Computed values

Calculations on a surface O atom (bonded to H and Si, and to Al of the adsorbate; 0.4 Å below the adsorbate-free surface's top heavy atom) beside intact adsorbed AlMe2(OiPr) on dried amorphous SiO2 surface with strained, exposed Si and a free OH density of 1.4 nm⁻² (0.69 nm⁻² coverage) with HSE06 ΔSCF on r2SCAN+rVV10 geometries (remark: its lab check passed, but had no case like this; one small patch, and a learned potential made the glass; the surface is metastable, as it has a lower form; at best metastable, as a reacted form is lower) yield an O 1s core-electron binding energy (CEBE) from the adsorbate-free substrate's vacuum level on a scale anchored to one measured line of 540.32 eV and an E_B(O 1s) − E_B(substrate O 1s) of 2.16 eV.
Calculations on the aqueous cleavage of the Si-O bond of Si(CH3)-O at a corner of the cage Si4O6, whose other corners bear H (a cluster model of a low-k organosilicate) by H3PO4 (1 M etchant, 3 more waters treated explicitly, associative channel) with ωB97M-V/SMD//B3LYP-D4 (remark: this method missed its lab check) yield a ΔE‡_elec(gas) contribution to ΔG‡ (25 °C) of -55.2 kJ mol⁻¹, a continuum solvation term of the activation Gibbs energy ΔG‡ at 25 °C of 64.6 kJ mol⁻¹, a vibrational zero-point term in the activation Gibbs energy at T = 25 °C of 0.9 kJ mol⁻¹, a thermal contribution to the activation enthalpy (excluding zero-point energy) at 25 °C of -2.5 kJ mol⁻¹ and an entropy correction (-TΔS) to the Gibbs activation energy at 25 °C of 63.9 kJ mol⁻¹.
With ωB97M-V//ωB97X-D3(BJ), we obtain for gaseous GeH3(SH) (name: (sulfanyl)germane) an energy of the relaxed cation relative to the cation at the neutral geometry of -0.25 eV.
With rev-vdW-DF2//r2SCAN+rVV10, we obtain for the reaction MoCp2H2 → MoH(C5H5)2* + H* (MoCp2H2 = bis(cyclopentadienyl)dihydridomolybdenum) on a-TiO2 with a surface OH coverage of 4.1 per nm² (1.46 nm² supercell) (remark: r2SCAN+rVV10 missed its lab check on barriers; one patch of a glass that a learned potential made) an activation barrier relative to the adsorbed state of 1.89 eV and a ΔE_TS (vs. separated reactants) of 0.69 eV.
Calculations on the aqueous cleavage of the Al-O bond of Al(OH)2(H2O)-OSi(OH)3 (a cluster model of a silicate of Al) by HF2⁻ with NH4⁺ (3 further explicit waters, etchant at 1 mol/L, its parts already together, a path on which the metal first binds the new group) with r2SCAN-D4/SMD//B3LYP-D4 (remark: this method missed its lab check; the metal has fewer neighbors than in many solids, so may react far more easily than its film; the metal may hold too few waters; ωB97M-V's barriers on metals are below measured ones; forms with a further bridge, which can be much lower, were left out) yield a maximum Gibbs energy rise from the reactants or any minimum to a later transition state at 25 °C of 46.1 kJ mol⁻¹ and a decadic logarithm of the Eyring–Polanyi rate per bond in s⁻¹ at 25 °C with the pre-formed etchant complex at 1 mol dm⁻³ of 4.7.
Calculations on the aqueous-phase complexation of [MoF5(H2O)]⁻ with F⁻ yielding [MoF6]²⁻ and H2O with LC-ωPBE-D3(BJ)/SMD//B3LYP-D4 with no outer waters (remark: the same calculation in ωB97M-V/SMD missed its lab check; the method's mean absolute error on like measurements is 8.8 log units) yield a log10 of the stability constant at 25 °C of 13.8.
Calculations on BaGa4 (space group I4/mmm) (cell and coordinates from the r²SCAN meta-GGA) with r2SCAN + Boltzmann transport with a constant mean free path (remark: this method missed its lab check; the mean Hall coefficient's sign depends on the scattering that is assumed; the bands' parts of the mean Hall coefficient nearly cancel, so unequal scattering could change even its sign) yield an ordinary low-field Hall coefficient R_H for B ∥ a at 295 K (negative for electrons) of -0.351 ×10⁻¹⁰ m³/C, a low-field ordinary R_H (295 K, H ∥ c) of -4.05 ×10⁻¹⁰ m³/C and an orientation-averaged normal Hall coefficient at 295 K (low field, negative for n-type conduction) of -1.58 ×10⁻¹⁰ m³/C.
Calculations on the (431) twin boundary in θ-CuAl2 with r2SCAN + Landauer transport (remark: this method missed its lab check on pure metals' clean boundaries; may include another fault beside the boundary) yield a specific resistance (resistance × area) of 1.31 fΩ m², a 1 − T̄ (T̄ = mean electron transmission probability) of 54.7 % and an areal Landauer conductance of 0.4179 ×10¹⁵ S/m².
Calculations on an In atom (bonded to 5 O; 2.78 Å from the defect) at interstitial H (charge -1; as a hydroxyl; nearest metals Ga at 2.4 Å, In at 2.8 Å, In at 2.8 Å, Ga at 2.9 Å and Zn at 2.9 Å) in amorphous InGaZnO4 of low density (5.53 g/cm³) with DFT (r2SCAN) (remark: not checked against measurements; a learned potential made the glass; it may ionize in a larger cell; metals trap two of the electrons, and in HSE06 such forms are almost never as stable as charge +1; includes a lasting rearrangement of the glass; without the cell's charged background, about 0.2 eV higher per unit of positive charge; with the core hole its sign may differ) yield an In 1s BE shift (initial state only) vs. mean In BE of the defect-free film of 0.26 eV and a defect-induced initial-state shift in the In 1s binding energy of the same atom of 0.20 eV.
Calculations on the transition state of the gas-phase ligand exchange Cu(iPr-amd) + AlCl3 → CuCl + Al(iPr-amd)Cl2 (singlet path, step 2 of 2; iPr-amd: N,N'-diisopropylacetamidinate) with ωB97X-D3(BJ) yield an absolute frequency of the imaginary mode of 76 cm^-1, a r_Cu–Cl (extra reactant–reactant bond) of 2.28 Å, a Mayer bond order of the additional Cu–Cl bond between the two reactants of 0.52 and a Σq_Hirshfeld (atoms of reactant 1) of 0.33 e.
Calculations on the gas-phase reaction SiI3OC(CH3)(CHC(CH3)(O)) → CH3C(O)CHCCH2 + SiI3OH with transition-state theory on r2SCAN-D4//PBE0-D3(BJ) with Lindemann falloff (remark: the same calculation in ωB97M-V missed its lab check on main-group rates) yield a log10(k/s⁻¹) at 300 °C and 100 Pa N2 of -12.0.
Calculations on a surface Al atom (bonded to 6 Ru and 2 Al, and to O of the adsorbate; 0.1 Å above the adsorbate-free surface's top heavy atom) beside intact adsorbed acetylacetone (enol) on clean RuAl(110) (1.00 nm⁻² coverage) with r2SCAN+rVV10 yield a minimum Al–Ru bond length of 2.55 Å, a largest bond length d(Al–Ru) of 2.69 Å, a d_Al-Al of 3.00 Å and a bond length between surface Al and adsorbate O of 2.03 Å.
With DFT (r2SCAN), we obtain for a single Al self-diffusion hop by the vacancy mechanism in Al3Ni (space group Pnma) (4c → 8d migration on the Al sublattice, jump length 2.78 Å, Δr = (0.16, 0.19, 0.45) in reduced coordinates) (remark: not checked against measurements) an activation barrier for the jump of 0.45 eV and a migration energy of the reverse jump, E_m,rev of 0.56 eV.
Calculations on V_Si–P_Ge in zinc-blende SiGe (space group F-43m) (an ordered alloy, charge -1, spin 1, about C3v symmetry, nucleus: Si with 4 Ge at 2.40 to 2.41 Å, 2.41 Å from the atom with the most spin, mean of 3 alike) with PBEsol on HSE06 geometries (remark: the ground state is unsure) yield a ∫(ρ↑ − ρ↓) dV over the atom's Voronoi cell of 0.030 electrons.
With r2SCAN on r2SCAN+rVV10 geometries, we obtain for a surface Ti atom (bonded to 7 Si, and to N and Ta of the adsorbate; 0.1 Å above the adsorbate-free surface's top heavy atom) beside reacted Ta(NtBu)(NEt2)3 (split into C12H29N3Ta (on Si and Ti) and C4H10N (on Si and Ti)) on clean C54-TiSi2(001) slab (0.64 nm⁻² coverage) (remark: the thin slab distorts; the surface is metastable, as it has a lower form; other products may be lower) an initial-state Bader charge of Ti (no core hole) of 1.29 e and a Bader atomic charge q(Ti) in the core-hole final state, hole charge counted of 0.88 e.
With PBEsol ΔSCF on r2SCAN+rVV10 geometries, we obtain for a C atom (bonded to 3 H and C; 3.0 Å above the adsorbate-free surface's top heavy atom; one of 2 alike) of intact adsorbed AlEt3 on pristine (010) facet of Pnma NiSi (smallest lattice constant b) (0.89 nm⁻² coverage) (remark: its lab check passed, but had no case like this; the thin slab distorts; the surface is metastable, as it has a lower form; at best metastable, as a reacted form is lower) a BE(C 1s) relative to the Fermi edge with single-line experimental calibration of 284.15 eV.